Simulation summary

* a Si vacancy near the interface of SiO2 on Si(001) (model 3), 4.9 Å into the Si from interface 1, at a site bonded to 4 Si: r2SCAN (remark: one site in one model; shallow levels aren't counted; a nearby site is lower; a lower state of another sort isn't counted; a broken-symmetry spin state) stable charge with the Fermi level at the VBM of Si 0.00 e, stable charge with the Fermi level at the CBM of Si -2 e